Crystal & Symmetry & Case & Functional & Remark & Result \\
\hline
SiC3 & R3m & - & PBE+D3(BJ) & - & computed band-gap energy 1.48 eV \\
NiFeB$_2$ & Pmn2$_1$, orthorhombic & - & DFT (LDA) & - & computed band-gap energy 0.00 eV \\
Ga3AlN4 & P3m1 & neutral Al vacancy, 32-atom cell, from the pure elements & DFT-PBE & doubtful & formation energy 8.72 eV \\
(110) SnHfS$_4$ surface & Imma, orthorhombic & film thickness 7.7 Å & PET-MAD-S 1.6 (machine-learned potential) & - & surface energy σ 0.52 J/m² \\